[r2SCAN+rVV10] K₂SnSe₃ (P1̄): stiffness coefficient c45 = -0.9 GPa, stiffness coefficient c46 = -1.1 GPa, stiffness coefficient c56 = 0.4 GPa